Simulation summary

- bulk solid LaCl3 (P63/m), etch reaction LaCl3(s) + 2 HI(g) → LaClI2(g) + 2 HCl(g): ωB97M-V//r²SCAN+rVV10 (remark: only r2SCAN+rVV10 has a lab check's verdict) total reaction energy per atom removed 3.87 eV
- fluorinated (111) facet of bixbyite Y2O3 carrying 3.1 F per square nanometre, reaction Y* + 3 F* + 2 HCOOH(g) → Y vacancy + YF(HCOO)2(g) + 2 HF(g) at a top Y atom (originally bonded to 3 O and 3 F), 1.94 nm² cell: RPBE//r²SCAN+rVV10 (remark: r2SCAN+rVV10 missed its lab check on which materials etch) total reaction energy per atom removed 5.85 eV